Computed values

formula; symmetry; case; method; remark; initial-state Si 2p core-level shift (CLS) in binding energy vs. pristine bulk, mean over 2 atoms 2.4 Å from the defect centre [eV]; Si 2p initial-state CLS (binding-energy scale, perfect-crystal reference) of one atom at a distance of 2.6 Å from the defect centre [eV]; Si 2p initial-state CLS (binding-energy scale, perfect-crystal reference) of one atom at a distance of 3.3 Å from the defect centre [eV]; Si 2p initial-state CLS (binding-energy scale, perfect-crystal reference) of one atom at a distance of 3.7 Å from the defect centre [eV]; initial-state Si 2p core-level shift (CLS) in binding energy vs. pristine bulk, mean over 2 atoms 3.9 Å from the defect centre [eV]; Si 2p initial-state CLS (binding-energy scale, perfect-crystal reference) of one atom at a distance of 4.0 Å from the defect centre [eV]
diamond cubic Si; Fd-3m; As on Si's site next to interstitial Cl, charge 0; r2SCAN; "such values missed their lab check; one k-point can split like atoms by about 0.3 eV; the frozen core may make Si's shifts 10 to 20% too large"; 0.18; 0.15; 0.35; 0.11; -0.12; -0.07